At the B1WC level, Ga3Al3N5P (P1) (remark: doubtful: it includes the strain energy of another functional's geometry) shows an energy of mixing from Al6N5P and Ga6N5P in the R3 structure of -5.807 meV/atom.